r²SCAN gives an O atom (bonded to 3 Ga; 3.96 Å from the defect) at interstitial H (charge -1; as H on metal; nearest metals Ga at 1.6 Å, In at 2.5 Å, In at 2.8 Å, In at 3.0 Å and Ga at 3.2 Å) in amorphous In-Ga oxide (In:Ga = 2:1) (remark: such values missed their lab check; a learned potential made the glass; usually not the lowest form at this charge) a ¹⁷O NMR quadrupolar coupling parameter C_Q of 5.32 MHz and an electric-field-gradient (EFG) asymmetry η of 0.34.
r²SCAN gives an O atom (bonded to 2 In and 2 Zn; 2.81 Å from the defect) at an O vacancy (charge +2; the missing O was bonded to 2 In and 2 Zn; nearest metals In at 2.4 Å, In at 2.7 Å, Zn at 2.7 Å, Zn at 2.7 Å and Zn at 2.7 Å) in amorphous ternary oxide containing indium and zinc in a mole ratio of 1 to 1 (remark: such values missed their lab check; a learned potential made the glass) a ¹⁷O NMR quadrupolar coupling parameter C_Q of -2.44 MHz and an electric-field-gradient (EFG) asymmetry η of 0.10.
r²SCAN predicts that an O atom (bonded to 2 Ga and 1 Zn; 2.62 Å from the defect) at interstitial H (charge -1; as H on metal; nearest metals Zn at 1.7 Å, Ga at 1.7 Å, Ga at 3.2 Å, Ga at 3.3 Å and Ga at 3.4 Å) in amorphous ternary oxide containing gallium and zinc in a mole ratio of 2 to 1 (remark: such values missed their lab check; a learned potential made the glass; usually not the lowest form at this charge; includes a lasting rearrangement of the glass) has a ¹⁷O NMR quadrupolar coupling parameter C_Q of 5.59 MHz and an electric-field-gradient (EFG) asymmetry η of 0.37.
HSE06 on r2SCAN geometries predicts that an O atom (bonded to 2 Ga and 1 Zn; 2.86 Å from the defect) at an O vacancy with one H 2.6 Å away (charge -1; as H on metal; the missing O was bonded to 2 In and 2 Zn; the metals nearest to the vacant site are In at 1.6 Å, In at 2.0 Å, Zn at 2.2 Å, Zn at 2.3 Å and Ga at 3.4 Å) in amorphous InGaZnO4 of low density (5.24 g/cm³) (remark: such values missed their lab check; a learned potential made the glass; metals trap two of the electrons, and in HSE06 such forms are almost never as stable as charge +1) has a ¹⁷O NMR quadrupolar coupling parameter C_Q of 4.68 MHz.